Calculated properties

Compound; Space group; Method; Result
O10Tm3U2; C2/m; r2SCAN+U; "effective density of valence states at 300 K 1e+21 per cm³; distance to the next valence band of its spin 1.38 eV; distance to the valence top of the other spin 1.37 eV"
cubic Laves phase LaMg2; -; r²SCAN; "states at the Fermi level per eV per atom of its element (La 5d) 1.42; states at the Fermi level per eV per atom of its element (La 4f) 0.12"
Ca2Pd3Pt; R-3m; r²SCAN; "colour CIELAB (L*) 80; colour CIELAB (a*) 3; colour CIELAB (b*) 7; colour CIELAB (C*) 8"
In9Ni13; C2/m; r²SCAN; volume 14.5 Å³ per atom